Calculated properties

chlorine-passivated Si(100)-2×1 surface with one chlorine atom on each dimer atom, etch step (*Si)2CCl2 + HCl(g) → (*Si)CHCl2 + *SiCl (HCl breaking the C-Si back bond; once the site has reacted with 1 Cl2; C in place of the reacting Si atom), 1.18 nm² supercell by r2SCAN+rVV10 (remark: includes the strain of a crowded layer) → d(C–H) of the new bond in the product 1.09 Å, d(Si–Cl) of the new bond in the product 2.07 Å